Br/Si(100)-(2×1) (1 ML, one Br per dimer atom), surface Si atom (bonded to Br and 3 Si; 2.1 Å below the surface's top heavy atom; one of 8 alike)
functional: r²SCAN on r²SCAN+rVV10 geometries
ground-state q<sub>Bader</sub>(Si): 0.62 e
atoms-in-molecules (AIM) charge on Si with the core vacancy present and its charge counted: -0.69 e

H<sub>2</sub>O on O-precovered Rh(111) (11.9 O/nm²), slab cell with a surface area of 1.01 nm²
functional: rev-vdW-DF2
remark: this method missed its lab check on clean surfaces
adsorption energy E<sub>ads</sub> (negative = bound): -0.65 eV
adsorption energy difference from the bare surface (positive if weaker): -0.15 eV

gaseous MoCl3(NEt2), name: trichloro(diethylamido)molybdenum
functional: ωB97M-V//ωB97X-D3(BJ)
remark: the singlet is spin-contaminated, so the true gap is probably about twice this
singlet energy relative to the triplet (without ZPE): 0.29 eV

one Sr atom on a perfect, vacancy-free 1T-ZrS<sub>2</sub> ML sheet (freestanding), transition state for permeation through the layer
functional: r²SCAN+rVV10
out-of-plane distance from the center plane of the sheet: 0.03 Å
q<sub>Bader</sub>(Sr): 1.37 e
μ_Sr (Hirshfeld): 0.00 μB
M<sub>tot</sub>: 0 μB
d<sub>min</sub>(Sr–S): 2.78 Å
d<sub>min</sub>(Sr–Zr): 2.92 Å

zinc-blende AsGa (F-43m), manganese on the gallium site, net spin moment: 4 μB for charge 0, 5 μB for charge -1
functional: r2SCAN
remark: depends on the cell's size; such barriers missed their lab check, and real ones can be far lower
classical electron-capture energy barrier from the crossing of the configuration-coordinate curves, initial charge 0: 1.60 eV
Marcus hole-capture barrier, q = -1: 0.06 eV

loss of H⁺ from the neutral complex [Ni(C<sub>2</sub>H<sub>6</sub>O<sub>7</sub>P<sub>2</sub>)(H<sub>2</sub>O)<sub>4</sub>] to give [Ni(C<sub>2</sub>H<sub>5</sub>O<sub>7</sub>P<sub>2</sub>)(H<sub>2</sub>O)<sub>4</sub>]⁻ in water, ligand, in any protonation state: 1-hydroxyethane-1,1-diphosphonate
functional: PBE0-D3(BJ)/SMD//B3LYP-D4 with 12 explicit outer waters
remark: the same calculation in ωB97M-V/SMD missed its lab check; the method's mean absolute error on like measurements is 2.2 log units
pK_a at 25 °C: 3.8

clean C54-TiSi<sub>2</sub>(001), tetrakis(dimethylamido)hafnium adsorbed, in-plane cell area 1.57 nm²
functional: transition-state theory on r²SCAN+rVV10
remark: not checked against measurements; the slab has a lower form
molecular desorption activation energy from the local Arrhenius slope at 250 °C: 3.37 eV
log10 A (s⁻¹), molecular desorption, 250 °C: 23.7
log10 of the molecular desorption rate constant in s⁻¹ at 150 °C: -16.4
log10 of the molecular desorption rate constant in s⁻¹ at 250 °C: -8.7
log10 of the molecular desorption rate constant in s⁻¹ at 350 °C: -3.6
log10 of the molecular desorption rate constant in s⁻¹ at 450 °C: 0.2

amorphous Si3N4 with 4.3 NH2 and 4.3 NH per nm², reaction [C2F3O2]* + Mo(CO)6 → [C2F3O2]Mo(CO)5* + CO at a full inhibitor layer of CF3COOH (bound by CF3COOH + NH2* → C2O2F3* + NH3; 3.4 per nm²), less one molecule per cell,, 1.16 nm² cell
functional: r²SCAN+rVV10
remark: one patch of a glass that a learned potential made; the slab has a lower form
length of the reacting Mo–O bond in the transition-state structure: 2.73 Å
length of the reacting Mo–C bond in the transition-state structure: 3.00 Å

MoSi<sub>2</sub> (I4/mmm), free-standing (110) slab, 0.68 nm thick,, 3 ML thick
functional: PBEsol on rescaled r²SCAN geometries
remark: this method missed its lab check on elements' work functions
work function Φ: 4.25 eV

a-InGaZnO (In:Ga:Zn = 1:3:2), O atom (bonded to 1 In and 2 Ga; 3.30 Å from the defect) at an O vacancy holding one H (charge +1; as H on metal; the missing O was bonded to 2 In, 1 Ga and 1 Zn; nearest metals Ga at 1.7 Å, In at 2.1 Å, In at 2.6 Å, Zn at 2.6 Å and Ga at 3.7 Å)
functional: LAK on r²SCAN geometries
remark: such values missed their lab check; a learned potential made the glass
NQCC C_Q for ¹⁷O: 4.23 MHz

α-quartz O<sub>2</sub>Si, lead on the silicon site, charge +1, spin 1/2, about C1 symmetry, nucleus: O with 2 Si at 1.59 to 1.64 Å, 2.54 Å from the atom with the most spin
functional: HSE06
remark: HSE06, which gave the structure, may spread the hole too far
¹⁷O A-tensor eigenvalue of smallest magnitude: 2.81 MHz
¹⁷O HFC principal value A<sub>ii</sub> (second largest in magnitude): 3.15 MHz
largest-magnitude principal value of the ¹⁷O hyperfine tensor: -32.8 MHz
core spin-polarisation contribution to A<sub>iso</sub>(¹⁷O): 9.72 MHz

inward migration of hydrogen at the aluminum-terminated θ-CuAl<sub>2</sub>(001) surface, 1.4 H atoms per nm², from the lowest-energy adsorption site to the lowest-energy subsurface site at depth ≤ 2.15 Å
functional: rev-vdW-DF2
remark: not checked against measurements
ν<sub>0</sub>(300 °C): 6.6e+12 s⁻¹

aqueous-phase reaction of HF with Si(SiH<sub>3</sub>)<sub>2</sub>(OH)-SiH<sub>3</sub> (Si cluster model) that breaks the Si-Si bond, 6 extra explicit H2O, [etchant] = 1 M, associative pathway
functional: PBE0-D3(BJ)/SMD//B3LYP-D4
remark: this method missed its lab check
free energy of the pre-reaction complex with respect to the isolated reactants at 25 °C: 19.1 kJ mol⁻¹
ΔG‡(TS1) vs. separated reactants (Si–F formation, 25 °C): 62.6 kJ mol⁻¹
ΔG of the first intermediate (adduct) vs. separated reactants at 25 °C: 54.8 kJ mol⁻¹
ΔG‡ of TS2 (Si–Si scission, 25 °C) measured from the separated reactants: 98.8 kJ mol⁻¹
Gibbs free energy change at 25 °C from the separated reactants to the second intermediate, with the bond broken and a new group bonded to the central atom: 85.8 kJ mol⁻¹
relative Gibbs energy of the post-reaction complex (25 °C, separated reactants as zero): -54.3 kJ mol⁻¹

rutile (O<sub>2</sub>Ti), copper on the titanium site, charge 0, spin 3/2, about C1 symmetry, nucleus: Cu with 6 O at 1.96 to 1.99 Å, part of the defect and with the most spin
functional: r²SCAN on HSE06 geometries
remark: not checked against measurements; a lower, rearranged state exists
⁶³Cu NQCC (eQV_zz/h): -13.2 MHz

isolated Si⁰–Hf⁰ atom pair, lowest-lying state found, central collision (b = 0), energy in the centre-of-mass frame
functional: scalar-relativistic r²SCAN
remark: not checked against measurements; lacks spin-orbit coupling, which matters here
r<sub>min</sub> at 1 eV: 1.799 Å
r<sub>min</sub> at 3 eV: 1.714 Å
r<sub>min</sub> at 10 eV: 1.534 Å
r<sub>min</sub> at 30 eV: 1.301 Å
r<sub>min</sub> at 100 eV: 1.035 Å

tetragonal (P42/nmc) HfO2 with Al on 12.5% of the cation sites and compensating vacancies on 3.12% of the O sites, with the dopants clustered on neighbouring sites, σ = 0, Hf<sub>28</sub>Al<sub>4</sub>O<sub>62</sub> supercell
functional: r²SCAN+rVV10
remark: the tetragonal cell is distorted, and is tetragonal only on average
effective coordination number of aluminum: 4.4
average bond length of Al: 1.826 Å
effective coordination number of hafnium: 6.4
average bond length of Hf: 2.121 Å
effective coordination number of oxygen: 3.1
average bond length of O: 2.075 Å